DFT results

PBEsol on r²SCAN+rVV10 geometries predicts that a substrate-free brookite-type TiO2 film ((100) orientation, 10 cation layers) (bare slab, Miller indices for a 9.2 × 5.4 × 5.1 Å cell) (remark: not checked against measurements; these methods wrongly put other TiO2 phases below rutile) has a relative energy E_rel (bulk P42/mnm rutile = 0) of 133.7 meV per cation and an energy of the bulk counterpart above bulk rutile (P42/mnm) of -41.9 meV per cation.